formula, symmetry, functional, result, experimental value
Ag2SnTe2, "Pm, #6", r²SCAN+rVV10 shifted to the HSE06 gap, static refractive index n(0) 4.21; high-frequency dielectric constant ε∞ 17.7; n(589 nm) 4.32; double refraction at long wavelengths 0.539; 589 nm birefringence 0.813; lowest photon energy with direct absorption coefficient α_dir ≥ 1 μm⁻¹ 0.78 eV, -
α-boron trioxide, "P3_121, #152", r²SCAN shifted to the HSE06 gap, static refractive index n(0) 1.62; high-frequency dielectric constant ε∞ 2.62; n(589 nm) 1.63; double refraction at long wavelengths 0.025; 589 nm birefringence 0.026; Abbe number 78, "refractive index = 1.648 (hexagonal, at 589 nm), size of the birefringence = 0.033 (hexagonal)"
Ni2V3W(PO4)6, P1, r²SCAN+U shifted to the HSE06 gap, static refractive index n(0) 1.83; high-frequency dielectric constant ε∞ 3.33; n(589 nm) 1.95; double refraction at long wavelengths 0.047; 589 nm birefringence 0.083; lowest photon energy with direct absorption coefficient α_dir ≥ 1 μm⁻¹ 2.17 eV, -
silver dimolybdate, "C2/m, #12", r²SCAN shifted to the HSE06 gap, static refractive index n(0) 2.16; high-frequency dielectric constant ε∞ 4.66; n(589 nm) 2.27; double refraction at long wavelengths 0.236; 589 nm birefringence 0.282; Abbe number 12, -